Simulation summary

defect complex of C_O and H near the interface of amorphous Al$_2$O$_3$ on amorphous InGa$_3$Zn$_2$O$_8$ (1.8 angstroms inside the InGa$_3$Zn$_2$O$_8$ (amorphous) from interface 1) was studied in TASK (remark: one site in one model; a metastable level in HSE06; the passivant doesn't stay bonded at the defect; includes a wider rearrangement of the stack; an unsure charge correction; its depth differs with its charge; the same calculation in HSE06 missed its lab check), where its thermodynamic charge-state transition energy (+4/+3) measured from the valence band top of amorphous InGa$_3$Zn$_2$O$_8$ equals 1.42 eV.
Within DFT-HSE06, extra O atom at an interstitial site near the amorphous HfO$_2$/amorphous InGa$_3$Zn$_2$O$_8$ interface (site in a-HfO$_2$ at 0.7 Å from interface no. 1, bound to 1 O in the +2 state and to 2 Hf plus 2 Zn in the -2 state) (remark: one site in one model; includes a wider rearrangement of the stack; not converged with the cell's size; this method missed its lab check) is found to have a thermodynamic charge-state transition energy (0/-2) measured from the valence band top of amorphous InGa$_3$Zn$_2$O$_8$ of 1.95 eV, a CTL (0/-2) depth below the a-InGa$_3$Zn$_2$O$_8$ CBM of 0.91 eV, a thermodynamic charge-state transition energy (0/-2) measured from the valence band top of amorphous HfO$_2$ of 1.39 eV and a CTL (0/-2) depth below the a-HfO$_2$ CBM of 4.16 eV.